Simulation summary

[HSE06 on r2SCAN geometries] a-InGaZnO4 at a low density of 5.53 g/cm³, In atom (neighbours O at 2.05, 2.11 and 2.18 Å; nearest metal Zn at 3.30 Å; 2.51 Å from the defect) with the most spin in its sphere at an O vacancy holding one H (charge 0; as H on metal; the missing O was bonded to 3 In and 1 Ga; nearest metals Ga at 1.9 Å, In at 2.3 Å, In at 2.5 Å, In at 2.8 Å and In at 2.9 Å) (remark: not checked against measurements; a learned potential made the glass; this method's Ga and In couplings were 30 to 70% too small in two measured radicals; the isotropic part lacks core polarization; this form is never the stable one in HSE06): Fermi contact term for ¹¹⁵In = 5735 MHz, smallest-magnitude principal value of the ¹¹⁵In hyperfine tensor = 5619 MHz, intermediate-magnitude principal value of the ¹¹⁵In hyperfine tensor = 5625 MHz, principal ¹¹⁵In hyperfine coupling constant of greatest magnitude = 5963 MHz